According to r2SCAN ΔSCF on r2SCAN+rVV10 geometries, a surface W atom (bonded to 10 W, and to C and Zn of the adsorbate; 0.2 Å above the adsorbate-free surface's top heavy atom) beside intact adsorbed ZnEt2 on bare W(110) (coverage 0.88 per nm²) (remark: its lab check passed, but had no case like this; at best metastable, as a reacted form is lower) has a W 4f7/2 core-level binding energy relative to EF (calibrated against one experimental peak) of 31.20 eV, a W 4f7/2 binding energy shift relative to the substrate peak of -0.19 eV, an initial-state contribution to the W 4f7/2 core-level shift relative to the substrate peak of -0.09 eV and a final-state (screening) contribution to the W 4f7/2 binding energy shift from the substrate line of -0.10 eV.